First-principles data

Calculations on Ge2Si3 [Cm] (-2% equibiaxial strain in (010)) with GFN1-xTB (tight binding) yield an E_strained − E_unstrained of 8.947 meV atom⁻¹ and a mean in-plane stress (negative in compression) of -3.143 GPa.
Calculations on W2MoSi6 [C222] (+0.8% equibiaxial strain in (100)) with PBEsol yield an E_strained − E_unstrained of 2.704 meV atom⁻¹ and a mean in-plane stress (negative in compression) of 4.103 GPa.
Calculations on Rb2AgSb [Cmcm] (-0.8% equibiaxial strain in (100)) with PET-OMat-S (machine-learned potential) yield an E_strained − E_unstrained of 0.581 meV atom⁻¹ and a mean in-plane stress (negative in compression) of -0.300 GPa.
With PET-OMAD-S (machine-learned potential), we obtain for Ni4SiGe3 [Pm] ([010] axis strained uniaxially by +2%) an E_strained − E_unstrained of 0.944 meV atom⁻¹ and an applied uniaxial stress (σ > 0 for tension) of 1.235 GPa.